Calculated properties

Task: estimate the PET-OMat-S (machine-learned potential) result for Mg3YLu2Co2Au [Amm2].
Answer: lowest optical-branch frequency at the BZ center (negative for an imaginary mode) 62.51 cm-1

Task: estimate the SevenNet-0 (machine-learned potential) result for Mn₂RhN [P6̄m2].
Answer: lowest optical-branch frequency at the BZ center (negative for an imaginary mode) 86.46 cm-1

Task: estimate the PET-OMat-S (machine-learned potential) result for Au₇AgCoSn₃ [Imm2].
Answer: lowest optical-branch frequency at the BZ center (negative for an imaginary mode) 14.68 cm-1

Task: estimate the PET-OMat-S (machine-learned potential) result for Ca₂MoRuO₆ [C2/m] (remark: doubtful: it relaxed to a cell whose proportions differ from the given one's by over 8%).
Answer: lowest optical-branch frequency at the BZ center (negative for an imaginary mode) -295.8 cm-1

Q: What does r²SCAN give for a 2D slab of Bi₂O₂ClBr (-2% biaxial strain in its plane)?
A: The lowest optical-branch frequency at the BZ center (negative for an imaginary mode) is 70.93 cm-1.

Task: estimate the EAM (force field) result for AgCu₃Au₃ [I4mm].
Answer: lowest optical-branch frequency at the BZ center (negative for an imaginary mode) 46.83 cm-1

Q: What does GGA-PBEsol give for UBi2O6 [P-3m1]?
A: The lowest optical-branch frequency at the BZ center (negative for an imaginary mode) is 65.61 cm-1, the ε∞ (isotropic average) is 7.836, the isotropically averaged refractive index n(λ → ∞) is 2.799 and the birefringence Δn (ne − no) is -0.024.

Q: What does PET-OMat-S (machine-learned potential) give for MoNi₂Ag [P4/mmm]?
A: The lowest optical-branch frequency at the BZ center (negative for an imaginary mode) is 97.70 cm-1.

Q: What does GGA-PBEsol give for CuSiPS [R3m]?
A: The lowest optical-branch frequency at the BZ center (negative for an imaginary mode) is 86.62 cm-1, the strong optical absorption onset E_onset at 10 μm⁻¹ is 1.919 eV, the reflectance at 589 nm is 35.15 %, the n(589 nm) is 3.795, the extinction coefficient κ (λ = 589 nm) is 0.643 and the n(193 nm) is 1.778.

Q: What does GGA-PBEsol give for Ga₄AsBi₃ [P4̄3m]?
A: The lowest optical-branch frequency at the BZ center (negative for an imaginary mode) is 35.06 cm-1, the reflectance at 589 nm is 43.60 %, the n(589 nm) is 3.792, the extinction coefficient κ (λ = 589 nm) is 1.983, the n(193 nm) is 0.724 and the extinction coefficient κ (λ = 193 nm) is 2.110.

Q: What does r2SCAN+rVV10 give for Mn₄CoPtNi₄ [P4/m] (remark: not the ground state; doubtful: it relaxed to a cell whose proportions differ from the given one's by over 8%)?
A: The lowest optical-branch frequency at the BZ center (negative for an imaginary mode) is 131.7 cm-1.

Task: estimate the SevenNet-l3i5 (machine-learned potential) result for Pb₃Mg₃S₂Se₄ [Cm].
Answer: lowest optical-branch frequency at the BZ center (negative for an imaginary mode) 16.86 cm-1